formula & space group & method & result \\
\hline
La$_{3}$CoGa$_{3}$Si$_{2}$ & P-62m, hexagonal & r2SCAN meta-GGA & log moment slope with log volume 2.85; hydrostatic bulk modulus 71.6 GPa \\
K$_{4}$CeY$_{3}$Se$_{8}$ & R-3m, rhombohedral & r2SCAN+rVV10 & mean Bader charge (K) 0.80 e; mean Bader charge (Ce) 1.80 e; mean Bader charge (Y) 1.98 e; mean Bader charge (Se) -1.37 e \\
Ti2RuIr & P4/mmm & r2SCAN meta-GGA & states at Fermi level with spin-orbit coupling 0.69 per eV per atom; cohesive energy with spin-orbit coupling 6.30 eV/atom \\
IrSbS & Pca2$_{1}$, orthorhombic & r2SCAN meta-GGA & field gradient Vzz (Sb) 43.1 ×10²¹ V/m²; field gradient's asymmetry (Sb) 0.06; quadrupole coupling size (Sb) 565 MHz; highest NQR line (Sb) 169 MHz; field gradient Vzz (S) 2.34 ×10²¹ V/m²; field gradient's asymmetry (S) 0.43 \\
MgPuF$_{6}$ & C2/m, monoclinic & r2SCAN+U & theoretical least direct gap 2.28 eV; theoretical band gap with spin-orbit coupling 2.17 eV \\
Rb3TlTe2 & Ibam & HSE06 hybrid DFT & theoretical least direct gap 1.68 eV; theoretical band gap with spin-orbit coupling 1.55 eV; theoretical least direct gap with spin-orbit coupling 1.56 eV \\
AlSe & P-6m2 & r2SCAN+rVV10 & gap slope with pressure -167 meV/GPa; theoretical gap slope with log volume 4.29 eV; theoretical least direct gap slope with log volume 0.15 eV; hydrostatic bulk modulus 25.7 GPa \\
YGa$_{3}$Br$_{6}$ & P2$_{1}$/c, monoclinic & r2SCAN+rVV10 & electrons per atom (filled shells, Y 4d) 1.7; electrons per atom (filled shells, Ga 4s) 1.9; band centre from the valence band top (filled shells, Ga 4s) -2.99 eV; electrons per atom (filled shells, Ga 4p) 0.9; electrons per atom (filled shells, Br 4p) 5.3; band centre from the valence band top (filled shells, Br 4p) -2.34 eV \\
MoPd$_{12}$Ga$_{3}$ & P4/mmm, tetragonal & r2SCAN meta-GGA & electrons per atom (filled shells, Mo 4d) 5.0; band centre from the Fermi level (filled shells, Mo 4d) -3.13 eV; electrons per atom (filled shells, Pd 4d) 9.3; band centre from the Fermi level (filled shells, Pd 4d) -2.92 eV; electrons per atom (filled shells, Ga 4s) 1.2; band centre from the Fermi level (filled shells, Ga 4s) -6.41 eV \\
Y$_{2}$Ir$_{2}$Zn$_{15}$ & R-3m, rhombohedral & r2SCAN meta-GGA & unscreened plasma energy of free electrons 3.33 eV; least unscreened plasma energy over polarisations 3.15 eV; lowest plasmon 14.14 eV; plasmonic quality −ε1/ε2 at 633 nm 0.58; sunlight absorbed by an opaque piece 32 %; daylight through a 10 nm film 27 % \\
Cu$_{2}$AgAu$_{2}$ & P4/mbm, tetragonal & r2SCAN meta-GGA & permittivity at 633 nm (ε1) -9.9; permittivity at 633 nm (ε2) 11 \\
Na3Sc3VO8 & R-3m & r2SCAN+U & magnetisation 0.064 T \\